r2SCAN+rVV10 predicts that KHg(CN)₂I in Cmcm has an atomic volume of 23.9 Å3/atom.
r²SCAN gives KTbP₄O₁₂ in P2₁ an atomic volume of 13.2 Å3/atom.
r²SCAN gives Sc₂Ni₅AlB₂ in P4/mbm an atomic volume of 11.5 Å3/atom.
r²SCAN predicts that W₃NiP₄ in Pm has an atomic volume of 14.1 Å3/atom.